reaction of HF2⁻ with the cyclic Si(OH)2O(SiH2O) cluster in water (strained SiO2 model, breaking the Si–O bond of Si(OH)2-O), 3 further explicit waters, etchant at 1 mol/L, associative path | ωB97M-V/SMD//B3LYP-D4 (remark: this method missed its lab check; the change with temperature is unreliable) | ΔG‡ at 80 °C (maximum rise in G from the reactants or any prior minimum) 29.8 kJ mol⁻¹ | log₁₀(k_TST/s⁻¹) per bond (80 °C, [etchant] = 1 M) 8.5
the aqueous cleavage of the Si-Si bond of Si(OH)3-SiH3 (a cluster model of silicon) by HF, 2 further explicit waters, etchant at 1 mol/L, associative path | ωB97M-V/SMD//B3LYP-D4 (remark: this method missed its lab check; the change with temperature is unreliable) | ΔG‡ at 80 °C (maximum rise in G from the reactants or any prior minimum) 93.1 kJ mol⁻¹ | log₁₀(k_TST/s⁻¹) per bond (80 °C, [etchant] = 1 M) -0.9
aqueous Si-O scission with HF2⁻ as the etching species (Si(OSiH3)2(OH)-OH cluster for SiO2), 3 further explicit waters, etchant at 1 mol/L, associative path | ωB97M-V/SMD//B3LYP-D4 (remark: this method missed its lab check; the change with temperature is unreliable) | ΔG‡ at 80 °C (maximum rise in G from the reactants or any prior minimum) 61.1 kJ mol⁻¹ | log₁₀(k_TST/s⁻¹) per bond (80 °C, [etchant] = 1 M) 3.8
aqueous-phase Si–H scission by NH2O⁻ in the Si(SiH3)3-H cluster model of Si, 3 further explicit waters, etchant at 1 mol/L, associative path | ωB97M-V/SMD//B3LYP-D4 (remark: this method missed its lab check; the change with temperature is unreliable) | ΔG‡ at 80 °C (maximum rise in G from the reactants or any prior minimum) 85.7 kJ mol⁻¹ | log₁₀(k_TST/s⁻¹) per bond (80 °C, [etchant] = 1 M) 0.2
aqueous cleavage of the Si-Si bond of SiH(NH2)2-SiH3 (a cluster model of silicon-rich nitride) by HF2⁻, 3 further explicit waters, etchant at 1 mol/L, associative path | ωB97M-V/SMD//B3LYP-D4 (remark: this method missed its lab check; the change with temperature is unreliable; probably overstates the barrier, as another protonated group would leave first) | ΔG‡ at 80 °C (maximum rise in G from the reactants or any prior minimum) 57.7 kJ mol⁻¹ | log₁₀(k_TST/s⁻¹) per bond (80 °C, [etchant] = 1 M) 4.3
cleavage of the Sn–O bond in the tin-oxo resist model cluster Sn(OH)3-OSn(OH)2CH3 by aqueous HF, 3 further explicit waters, etchant at 1 mol/L, a path on which the metal first binds the new group | ωB97M-V/SMD//B3LYP-D4 (remark: this method missed its lab check; the change with temperature is unreliable; rough, as its top isn't a saddle; the metal has fewer neighbors than in many solids, so may react far more easily than its film; the metal may hold too few waters; ωB97M-V's barriers on metals are below measured ones; forms with a further bridge, which can be much lower, were left out) | ΔG‡ at 80 °C (maximum rise in G from the reactants or any prior minimum) 38.3 kJ mol⁻¹ | log₁₀(k_TST/s⁻¹) per bond (80 °C, [etchant] = 1 M) 7.2
breaking of the Si–C bond in SiF3-CH2SiH3 (model cluster for SiC or SiCO) by aqueous HF, 3 further explicit waters, etchant at 1 mol/L, associative path | ωB97M-V/SMD//B3LYP-D4 (remark: this method missed its lab check; the change with temperature is unreliable) | ΔG‡ at 80 °C (maximum rise in G from the reactants or any prior minimum) 151.0 kJ mol⁻¹ | log₁₀(k_TST/s⁻¹) per bond (80 °C, [etchant] = 1 M) -9.5
the aqueous cleavage of the B-O bond of B(OH)2-OPO(OH)2 (a cluster model of borophosphosilicate glass) by HF with H3O⁺, 3 further explicit waters, etchant at 1 mol/L, its parts already together, associative path | ωB97M-V/SMD//B3LYP-D4 (remark: this method missed its lab check; the change with temperature is unreliable) | ΔG‡ at 80 °C (maximum rise in G from the reactants or any prior minimum) 42.7 kJ mol⁻¹ | lg(k/s⁻¹) per bond from Eyring theory at 80 °C and c(preassociated etchant) = 1 mol/L 6.6
breaking of the Zr-O bond by HF(aq) in zirconium silicate modeled as the cluster Zr(OH)3-OSi(OH)3, 3 further explicit waters, etchant at 1 mol/L, a path on which the metal first binds the new group | ωB97M-V/SMD//B3LYP-D4 (remark: this method missed its lab check; the change with temperature is unreliable; the metal has fewer neighbors than in many solids, so may react far more easily than its film; the metal may hold too few waters; ωB97M-V's barriers on metals are below measured ones; forms with a further bridge, which can be much lower, were left out) | ΔG‡ at 80 °C (maximum rise in G from the reactants or any prior minimum) 57.5 kJ mol⁻¹ | log₁₀(k_TST/s⁻¹) per bond (80 °C, [etchant] = 1 M) 4.4
Si-O bond breaking by aqueous F⁻ etchant in the Si(OH)3-OTi(OH)3 cluster model of Ti silicate, 3 further explicit waters, etchant at 1 mol/L, associative path | ωB97M-V/SMD//B3LYP-D4 (remark: this method missed its lab check; the change with temperature is unreliable; the metal has fewer neighbors than in many solids, so may react far more easily than its film; the metal may hold too few waters; forms with a further bridge, which can be much lower, were left out) | ΔG‡ at 80 °C (maximum rise in G from the reactants or any prior minimum) 51.4 kJ mol⁻¹ | log₁₀(k_TST/s⁻¹) per bond (80 °C, [etchant] = 1 M) 5.3
aqueous Si(OSiH3)(OH)2-OSiH3 + HF reaction (Si–O cleavage, SiO2 cluster model), no further explicit waters, etchant at 1 mol/L, associative path | ωB97M-V/SMD//B3LYP-D4 (remark: this method missed its lab check; the change with temperature is unreliable) | ΔG‡ at 80 °C (maximum rise in G from the reactants or any prior minimum) 106.1 kJ mol⁻¹ | log₁₀(k_TST/s⁻¹) per bond (80 °C, [etchant] = 1 M) -2.8
the aqueous cleavage of the Si-Ge bond of Si(GeH3)(OH)2-GeH3 (a cluster model of SiGe) by HF, 3 further explicit waters, etchant at 1 mol/L, associative path | ωB97M-V/SMD//B3LYP-D4 (remark: this method missed its lab check; the change with temperature is unreliable; ωB97M-V's barriers for Ge and SiGe are far above those from measured etch rates) | ΔG‡ at 80 °C (maximum rise in G from the reactants or any prior minimum) 64.6 kJ mol⁻¹ | log₁₀(k_TST/s⁻¹) per bond (80 °C, [etchant] = 1 M) 3.3
Si-N bond-breaking reaction in wet etching of silicon nitride by aqueous F⁻ (cluster model Si(NH2)2(OH)-NH2), 3 further explicit waters, etchant at 1 mol/L, associative path | ωB97M-V/SMD//B3LYP-D4 (remark: this method missed its lab check; the change with temperature is unreliable; ωB97M-V's Si-N barriers are far below those from measured etch rates) | ΔG‡ at 80 °C (maximum rise in G from the reactants or any prior minimum) 71.3 kJ mol⁻¹ | log₁₀(k_TST/s⁻¹) per bond (80 °C, [etchant] = 1 M) 2.3
the aqueous cleavage of the In-O bond of InF2(H2O)-OIn(OH)2(H2O) (a cluster model of In2O3) by HF with H3O⁺, 3 further explicit waters, etchant at 1 mol/L, its parts already together, a path on which the metal first binds the new group | ωB97M-V/SMD//B3LYP-D4 (remark: this method missed its lab check; the change with temperature is unreliable; rough, as its top isn't a saddle; the metal has fewer neighbors than in many solids, so may react far more easily than its film; the metal may hold too few waters; ωB97M-V's barriers on metals are below measured ones; forms with a further bridge, which can be much lower, were left out) | ΔG‡ at 80 °C (maximum rise in G from the reactants or any prior minimum) 68.1 kJ mol⁻¹ | lg(k/s⁻¹) per bond from Eyring theory at 80 °C and c(preassociated etchant) = 1 mol/L 2.8
cleavage of the Si-Si bond in the Si model cluster Si(SiH3)F2-SiH3 by HO2⁻ in aqueous solution with retention of the anion's O-O bond, 3 further explicit waters, etchant at 1 mol/L, associative path | ωB97M-V/SMD//B3LYP-D4 (remark: this method missed its lab check; the change with temperature is unreliable; rough, as its top isn't a saddle) | Gibbs free energy barrier at 80 °C (largest rise from the reactants or any preceding minimum, including off-path minima) 68.0 kJ mol⁻¹ | log₁₀(k_TST/s⁻¹) per bond (80 °C, [etchant] = 1 M) 2.8
the aqueous cleavage of the P-O bond of PO(OH)2-OSi(OH)3 (a cluster model of phosphosilicate glass) by water, 3 further explicit waters, in pure water, associative path | ωB97M-V/SMD//B3LYP-D4 (remark: this method missed its lab check; the change with temperature is unreliable) | ΔG‡ at 80 °C (maximum rise in G from the reactants or any prior minimum) 139.2 kJ mol⁻¹ | per-bond log10 TST rate (rate in s⁻¹) in water alone at T = 80 °C -7.7 | ΔG‡ at 160 °C (maximum rise in G from the reactants or any prior minimum) 141.7 kJ mol⁻¹ | per-bond log10 TST rate (rate in s⁻¹) in water alone at T = 160 °C -4.1